Calculated properties

- AlH2Cp adsorbed on Al-terminated NiAl(100): rev-vdW-DF2 (remark: an adsorbate's ring lies on the surface, and has nearly left its metal) ΔE_ZPE upon adsorption -0.01 eV, adsorbate net charge from Bader charge analysis -2.88 e, ΔΦ_ads at an area of 1.0 nm² per adsorbate -0.05 eV, highest adsorbate normal-mode frequency (harmonic approximation) 2956 cm-1
- cyclo[CH2CHCHCH2CHCHCHCH] adsorbate on the Al/Cu-terminated (101) surface of the θ phase of CuAl2: rev-vdW-DF2 (remark: the surface itself rearranges) ΔE_ZPE upon adsorption 0.01 eV, adsorbate net charge from Bader charge analysis -1.38 e, ΔΦ_ads at an area of 1.41 nm² per adsorbate -0.58 eV, highest adsorbate normal-mode frequency (harmonic approximation) 2997 cm-1
- C2H4(ads) on Ir(100): rev-vdW-DF2 ΔE_ZPE upon adsorption 0.05 eV, adsorbate net charge from Bader charge analysis -0.08 e, ΔΦ_ads at an area of 1.19 nm² per adsorbate -0.40 eV, highest adsorbate normal-mode frequency (harmonic approximation) 3031 cm-1
- Al(CH3CH(CH2)CH3)2(EtCp) adsorbed at the Al/Ru termination of RuAl(110): rev-vdW-DF2 (remark: an adsorbate's ring lies on the surface, and has nearly left its metal; some starts fell apart, so it may be short-lived) ΔE_ZPE upon adsorption -0.16 eV, adsorbate net charge from Bader charge analysis -0.50 e, ΔΦ_ads at an area of 1.77 nm² per adsorbate -0.79 eV, highest adsorbate normal-mode frequency (harmonic approximation) 3062 cm-1